Computed values

## amorphous indium gallium oxide (In:Ga = 1:2 in atomic ratio) with interstitial hydrogen, avg. over sites
r2SCAN meta-GGA results
remark: a learned potential made the glass; not checked against measurements; some of its traps are shallow in r2SCAN, and may ionise in a larger cell
energy as a hydroxyl beside two trapped electrons less that as a hydride (charge -1): -0.26 eV

## interstitial H in amorphous In-Ga oxide (In:Ga = 3:1), mean over sites
HSE06 (relaxed in HSE06) results
remark: a learned potential made the glass; not checked against measurements; some of its traps are shallow in r2SCAN, and may ionise in a larger cell
energy as a hydroxyl beside two trapped electrons less that as a hydride (charge -1): -0.54 eV

## amorphous gallium zinc oxide (Ga:Zn = 5:1 in atomic ratio) with interstitial hydrogen, avg. over sites
r2SCAN meta-GGA results
remark: a learned potential made the glass; not checked against measurements; some of its traps are shallow in r2SCAN, and may ionise in a larger cell
energy as a hydroxyl beside two trapped electrons less that as a hydride (charge -1): -0.07 eV

## amorphous indium gallium oxide (In:Ga = 2:1 in atomic ratio) with interstitial hydrogen, avg. over sites
HISS results
remark: a learned potential made the glass; not checked against measurements; some of its traps are shallow in r2SCAN, and may ionise in a larger cell
energy as a hydroxyl beside two trapped electrons less that as a hydride (charge -1): 0.01 eV

## interstitial hydrogen in amorphous InGaZnO4, avg. over sites
HISS results
remark: a learned potential made the glass; not checked against measurements; some of its traps are shallow in r2SCAN, and may ionise in a larger cell
energy as a hydroxyl beside two trapped electrons less that as a hydride (charge -1): -0.18 eV